Simulation summary

Al4 Cu1 Ni3 in R-3m, no. 166, -2% biaxial strain parallel to (0001) | PBEsol | density of states within about 0.2 eV of the Fermi level: 0.328 states/eV per atom | energy relative to the unstrained cell: 11.71 meV/atom | mean in-plane stress, positive in tension: -8.028 GPa